Calculated properties

At the DFT (LDA) level, Ca2F2Se (space group P-3m1, #164) shows a formation energy of -3.32 eV per atom.
According to DFT-PBEsol, WCoCu4 (space group F-43m) has a formation energy of 0.30 eV per atom.
At the DFT-r2SCAN level, SrWF6 (space group Fm-3m) (started as I4/m) shows a formation energy of -3.06 eV per atom.
At the DFT-r2SCAN level, Y5SiS4 (space group I4/m) shows a formation energy of -2.07 eV per atom.
At the MACE-MPA-0 (machine-learned potential) level, Au2B2S2TeSe (space group C2) shows a formation energy of 0.00 eV per atom.
According to DFT-PBEsol, Pb7Si2Sn7 (space group P3m1, #156) has a formation energy of 0.26 eV per atom.
According to DFT-r2SCAN, ordered Hf0.5Ti0.5MoN (space group Pm, #6) has a formation energy of -0.98 eV per atom.
According to DFT-r2SCAN, InLuSe2 (space group R3m, #160) has a formation energy of -1.43 eV per atom.
According to vdW-DF-C09, CdPb2Pd3Y3 (space group Amm2, #38) (remark: doubtful: it includes the strain energy of another functional's geometry) has a formation energy of -0.76 eV per atom.
According to DFT-r2SCAN, Al2Cu2IrPtTi2 (space group P-4m2, #115) has a formation energy of -0.77 eV per atom.
According to DFT-r2SCAN, GaOY3 (space group Pm-3m, #221) has a formation energy of -1.57 eV per atom.
According to DFT-HSE06, Fe3NiO6 (space group Cmmm, #65) (remark: not the ground state; doubtful: it includes the strain energy of another functional's geometry) has a formation energy of -1.19 eV per atom.